Computed values

Compound & Space group & System & Theory & Frequency below which heat is carried in 100 nm grains (50%) [cm-1] & Frequency below which heat is carried in 100 nm grains (90%) [cm-1] \\
\hline
monoclinic ordered SnSe$_{0.5}$S$_{1.5}$ & Cm, monoclinic & at 300 kelvin & r²SCAN+rVV10 & 66 & 125 \\